First-principles data

harmonic transition-state theory on rev-vdW-DF2 gives the reaction Mo(C6H6)2* → Mo(cyclo[CCHCHCHCHCH])(C6H6)* + H* on Mo(110) precovered with 11.4 H per nm² (surface cell area 1.75 nm²) (remark: this method missed its lab check on clean surfaces' barriers; the barrier may be too high, as the path starts above the reactants' lowest state; any barrier to entering the layer is left out; may be too fast, as any rise to the separated fragments isn't counted) a log10 of the reaction probability per collision from the gas (300 °C, if the layer doesn't block it) of 0.0.